Simulation summary

| Compound | System | Method | Remark | Electric displacement field at the center of the film [μC cm⁻²] |
|---|---|---|---|---|
| short-circuited capacitor of tetragonal P4mm BaTiO3 (001) between a SrO-terminated SrRuO3(001) bottom electrode and an Ir(001) top electrode | slab of 17 cation planes, TiO2-terminated, cubic perovskite SrRuO3 and fcc Ir strained to fit the film, sharp single-domain model, P directed toward the bottom interface | r2SCAN+rVV10 | not checked against measurements; sensitive to spin; a band edge is near the Fermi level in r2SCAN+rVV10, so carriers may spill into the film | 31.1 |